Calculated properties

## 4-atom Ag cluster on the TiN(111) surface terminated with a monolayer of F substituting for the next N layer, lowest-lying isomer found, unreacted with the support
r2SCAN+rVV10 results
remark: this method missed its lab check; a larger cell may hold a lower, longer shape; an idealized termination; the flat form isn't level
binding energy per atom against isolated adatoms (positive if bound): 1.22 eV
energy to detach one atom as an isolated adatom: 1.82 eV
energy per atom relative to the bulk metal: 1.74 eV
binding energy per atom against free atoms (positive if bound): 1.44 eV
energy to split into adsorbed clusters of 2 and 2 atoms: 1.45 eV

## 5-atom Cu nanocluster on the Si(100)-(2×1) surface whose dimer atoms are each terminated by one H, lowest-lying isomer found, unreacted with the support
PBEsol results
remark: the same calculation in r2SCAN+rVV10 missed its lab check; an atom lies within the surface; includes the cost of raising sunken adatoms to the surface; rests on an intact structure that is metastable against reacting with the surface
binding energy per atom against isolated adatoms (positive if bound): 0.41 eV
energy to detach one atom as an isolated adatom: 0.51 eV